* first transition state in the aqueous oxidation of the Si-Ge bond of SiH2(OH)-GeH3 (a cluster model of SiGe) by H2O2, 3 further explicit waters, etchant at 1 mol/L, multistep oxidation; at this point: Si-O forms and 2 H transfers: B3LYP-D4/C-PCM Si-Ge distance (bond to the leaving group) 2.419 Å, magnitude of the imaginary frequency 548 cm-1, Si-O distance (forming bond) 1.918 Å, angle between the forming bond and the bond to the leaving group 92 degrees